Computed values

We ran HSE06 trap levels in a multiphonon trap-assisted tunnelling and Tsu-Esaki device model on threefold-coordinated F in 4 nm HfO₂ on 1 nm SiO₂ with a +0.2 V dipole and found that its log10 of the gate leakage in A/cm² is -4.29.